Computed values

* monoclinic Zr3Zn4In2 (C2/m), (1 1 0)-oriented surface, 7.9 Å slab: HSE06 (remark: doubtful: it includes the strain energy of another functional's geometry) surface energy 1.72 J/m2
* trigonal MgBeZn2Te4 (P3m1), neutral Be_Zn (site 1 of 2), 32-atom supercell: DD-PBE0 computed widest gap near the Fermi level 2.641 eV, computed gap between filled and empty levels 2.641 eV
* trigonal InAlAs2 (P3m1), Si_Al, 1-in-9 replacement: r2SCAN (remark: doubtful) substitution energy 2.10 eV
* tetragonal BaAgCuAs2 (P4/nmm): SevenNet-0 (machine-learned potential) volume 21.8 Å³/atom